We ran r²SCAN+rVV10 on Sr4PdO5 (I4/m) and found that its largest atomic moment is 1.12 μB, its magnetisation is 0.00 T and its lead of parallel spins over the best other order is -157 meV per magnetic atom.
We ran r2SCAN on ordered Sr2Ca3O13P3 (P-3) and found that its magnetic moment is 0.0 μB/atom.